{"formula": "BeK2Rb2As2", "case": "(11-20) slab, about 8 Å thick, orientation given in the ordered crystal's axes, with magnesium in place of the outermost beryllium", "xc": "HISS", "theoretical Eg [eV]": 0.93}